Within r²SCAN+DMFT at 600 K with a fixed double counting, Fe4Rh3Pd in P4/mmm is found to have a mean lasting moment of the Fe atoms by DMFT of 2.80 μB.